crystal	case	method	remark	result
MgCl₂ (101̄4)	ligand transfer Cl* + Zn(CH3)2 → CH3* + ZnCl(CH3), which hands CH3 to a top Mg atom (originally bonded to 5 Cl), 1.56 nm² slab cell	ωB97M-V//r2SCAN+rVV10	not checked against measurements	adsorption energy E_ads prior to reaction, with negative values for exothermic adsorption -0.60 eV; ΔE_r from isolated reactants to desorbed products 1.08 eV
Si(100)-(2×1), with one NH2 and one H on each dimer, and every NH2 on the same side of the row	reaction N-H* + SiH3(NiPr2) → N-SiH3* + HNiPr2 (first ligand exchange), 1.18 nm² cell	r2SCAN+rVV10	not checked against measurements	binding energy of the reactant to the surface (negative if bound) -0.44 eV; ΔE from infinitely separated reactants to infinitely separated products -0.29 eV; energy of reaction ΔE_r at the most favourable site studied (reactants and products both separated) -0.37 eV; energy of reaction with all products still adsorbed, relative to the isolated reactants -0.86 eV; desorption energy of the gaseous byproduct 0.57 eV
θ-TaN(0001) with Ta as the outermost layer, clean	etch step CF4(g) → CF3 (on 3 Ta) + F (on 3 Ta) (CF4 breaking its C-F bond), 0.89 nm² slab cell	rev-vdW-DF2//r2SCAN+rVV10	not checked against measurements; its electronic state is in doubt; the surface is metastable, as it has a lower form	adsorption energy E_ads prior to reaction, with negative values for exothermic adsorption -0.12 eV; reaction energy referenced to the separated reactants -2.86 eV
OH-terminated anatase TiO₂(001) with 4.7 terminal OH groups per nm²	reaction O-H* + SiH3(NiPr2) → O-SiH3* + HNiPr2 (first ligand exchange), in-plane supercell area 1.28 nm²	HSE06-D3(BJ)//r2SCAN+rVV10	not checked against measurements	E_ads of the unreacted molecule (negative = bound) -0.94 eV; reaction energy after desorption of the gaseous product, relative to the separated reactants -0.82 eV; E(adsorbed products) − E(separated reactants), before desorption -1.37 eV; desorption energy E_des (gaseous product) 0.55 eV